DFT results

S4 Sn1 Ti1 (P-3m1), (0001) in-plane biaxial strain of -2.4%; PBE+D3(BJ); E(ε) − E(0) 13.25 meV per atom; direction-averaged in-plane stress σ_ip (positive for tension) -4.376 GPa
Hf5As5O2 (C2/m); DFT (r2SCAN) (remark: doubtful: it includes the strain energy of another functional's geometry); formation energy from the elements -1.48 eV/atom
ordered AlP0.75As0.25 (I-42m), (001) in-plane biaxial strain of +1%; GFN1-xTB (tight binding); E(ε) − E(0) 1.271 meV per atom; direction-averaged in-plane stress σ_ip (positive for tension) 0.932 GPa
Ba2 Mn1 O6 Sn1 (P-3m1); MACE-MPA-0 (machine-learned potential); cell volume per atom 15.7 A^3/atom